Computed values

- orthorhombic WIr₂Co (Ama2, #40): WC (remark: doubtful: it includes the strain energy of another functional's geometry) energy relative to the Amm2 phase 4.18 meV/atom
- L11 AgSbTe₂: HSE12 (remark: doubtful: it includes the strain energy of another functional's geometry) energy relative to the Amm2 phase -130.0 meV/atom
- orthorhombic LaAuCu₂ (Cmcm, #63): optB88-vdW (remark: doubtful: it includes the strain energy of another functional's geometry) energy relative to the Amm2 phase -4.01 meV/atom
- rhombohedral Sn₂STe (R-3m, #166): r2SCAN+rVV10 energy relative to the Amm2 phase -30.80 meV/atom
- rhombohedral SrSnS₂ (R-3m, #166): PBEsol energy relative to the Amm2 phase 40.24 meV/atom, harmonic mean of the directional hole effective masses 0.331 mₑ, GH 30.88 GPa, VRH Young's modulus 78.48 GPa, polycrystalline Poisson's ratio ν (Hill average) 0.271
- hexagonal SnGe (P6₃/mmc, #194): MS2 (remark: doubtful: it includes the strain energy of another functional's geometry) energy relative to the Amm2 phase 40.94 meV/atom